First-principles data

gallium antimonide (GaSb) (F-43m), compressive loading in the [100] direction, uniaxial stress state | RPBE | true compressive stress at 0.8% compression: 0.44 GPa | true compressive stress at 2% compression: 1.03 GPa | true compressive stress at 4% compression: 1.99 GPa | true compressive stress at 6% compression: 2.86 GPa | true compressive stress at 8% compression: 3.63 GPa | true compressive stress at 10% compression: 4.28 GPa